Q: What does transition-state theory on HSE06-D3(BJ)//r2SCAN+rVV10 give for the reaction O-H* + SiMe3(OMe) → O-SiMe3* + MeOH (SiMe3(OMe) = methoxytrimethylsilane) on SiOCH model surface of methylated a-SiO2 (2.8 Si-CH3/nm², 1.4 OH/nm²) (1.45 nm² cell, gas at 10 Pa) (remark: not checked against measurements; one patch of a glass that a learned potential made; the slab may have a lower form)?
A: The Arrhenius activation energy of desorption of the gaseous product (250 °C) is 0.31 eV and the log10 of the rate constant of desorption of the gaseous product in s⁻¹ (250 °C) is 12.9.